Calculated properties

1. an NbOI2-type monolayer of NbOF2, relaxed from a polar start: r2SCAN+rVV10 (remark: another form is lower than the polar one) lattice constant along the metal-oxygen chain axis 3.840 Å, repeat distance along the halogen-bridged axis 5.926 Å, metal dimerisation, long minus short metal-metal distance across the halogen bridges 0.550 Å